Compound, System, Theory, Remark, Result
MoO2Cl2_ads + Si(CH3)3_ads → MoO2Cl_ads + SiCl(CH3)3_ads over Mo(110), -, harmonic transition-state theory on r²SCAN+rVV10//rev-vdW-DF2, the same calculation in rev-vdW-DF2 missed its lab check on barriers, log10 of the forward rate constant in site⁻¹ s⁻¹ at 200 °C and unit coverages -13.0; log10 of the forward rate constant in site⁻¹ s⁻¹ at 300 °C and unit coverages -8.1; log10 of the forward rate constant in site⁻¹ s⁻¹ at 400 °C and unit coverages -4.7; log10 of the reverse reaction rate per site in s⁻¹ at unit coverages and 300 °C 2.8
reaction Ru(chd)(CO)3* → Ru(cyclo[CH2CHCHCHCHCH])(CO)3* + H* on Ru(0001), "chd: 1,3-cyclohexadiene", harmonic transition-state theory on rev-vdW-DF2, this method missed its lab check on barriers, "log10(k1/s⁻¹), forward step, T = 200 °C 10.2; log10(k1/s⁻¹), forward step, T = 300 °C 10.9; log10(k1/s⁻¹), forward step, T = 400 °C 11.4; log10 of the reverse reaction rate per site in s⁻¹ at unit coverages and 300 °C 5.2; log10 of the reactive sticking coefficient at 300 °C 0.0"